Co2Sb2O5 (P21/c) by r2SCAN+U+rVV10 => magnetization M 0.00 Bohr magnetons per atom
FeNi7 (Fm-3m), (110) surface by DFT (r2SCAN) => γ_surf 2.56 J m⁻²
Be7Si2O11 (Pna21) by hybrid DFT (HSE06) => computed energy gap 8.29 eV
P4S10 (R3c) by r2SCAN+rVV10 => magnetization M 0.00 Bohr magnetons per atom
Ti3Nb2Fe3Ru2Sb5 (Imm2) by DFT-PBEsol (remark: the magnetic order is undecided) => maximum atomic magnetic moment μ_max 0.73 μB, magnetisation μ0M 0.09 T, magnitude of the spin polarisation of the Fermi-level density of states 36 %, E(lowest non-FM order) − E(FM) 0.0 meV per magnetic atom
Li7Fe4Co4As8 (Pmm2) by DFT (r2SCAN) => bulk modulus K 43 GPa
AgZn3ScSe5 (P3m1) by r2SCAN+rVV10 => cell volume per atom 22.9 Å³/atom
Sn2MoO7 (P21/c) by r2SCAN+rVV10 => ΔEf -1.97 eV/atom